Calculations on Hf$_{6}$ON$_{2}$ [No. 162] with r2SCAN meta-GGA yield a D$_{calc}$ of 13.46 g/cm³, an energy relative to the most stable decomposition products of 44 meV per atom, an atomization energy per atom of 7.14 eV/atom and a density of states at the Fermi level of 0.65 per eV per atom.
With r2SCAN meta-GGA, we obtain for SF$_{7}$B [No. 62] a D$_{calc}$ of 2.44 g/cm³, an energy relative to the most stable decomposition products of -30 meV per atom and an atomization energy per atom of 4.06 eV/atom.